Calculated properties

We ran HSE06+D3 on β-BeI2 and found that its computed minimum vertical gap between the valence and conduction bands is 4.70 eV, its computed SOC-corrected band gap is 4.31 eV, its D_calc is 4.69 g/cm3 and its formation energy ΔEcp relative to the most competing phases is -622 meV atom⁻¹. Measurements on BeI2 (orthorhombic, Ibam) find a density of 4.325 g/cm³ (298 K).
We ran HSE06 on SbAsTe3 in C2/m and found that its computed minimum vertical gap between the valence and conduction bands is 1.03 eV.
We ran HSE06 on CuGaSi2As4 in I-42m and found that its computed minimum vertical gap between the valence and conduction bands is 0.77 eV.
When Ga6ON5 in P3m1 is calculated with r²SCAN, the computed minimum vertical gap between the valence and conduction bands is 0.35 eV.